Simulation summary

With GGA-PBE, we obtain for GePd3Pt3Si2 (P-6) (remark: doubtful: it includes the strain energy of another functional's geometry) a formation energy referenced to the P-62m phases of PtPdSi and PtPdGe of -12.08 meV per atom.